First-principles data

r²SCAN run on near-interface V_O, SiO2 on Si-strained Si0.5Ge0.5(001), 5.6 Å into the amorphous SiO2 from interface 2, at a site bonded to 2 Si (remark: one site in one model; shallow levels aren't counted) finished: stable charge state across the Si0.5Ge0.5 band gap = 0.00 e